Computed values

r²SCAN run on initially clean Ru(10-10) with 6.5 O atoms added per nm², recoil ejection of O from the surface, momentum imparted along the outward normal to the topmost atom, O, held to the surface by 3 O-Ru bonds, 0.92 nm² surface cell at 0 K finished: pre-kick mean O-Ru bond length to the surface = 2.02 Å, pre-kick Bader charge of the kicked O = -0.79 e, average Bader charge on the bonded Ru neighbours prior to recoil = 0.40 e